We ran DFT-PBEsol on an individual Ir adatom on Cu(100) at +3% (tensile) in-plane biaxial strain (remark: the same calculation in r2SCAN+rVV10 missed its lab check on metal adatoms) and found that its adatom adsorption energy, E_ads = E(slab+atom) − E(slab) − E(atom) is -5.873 eV.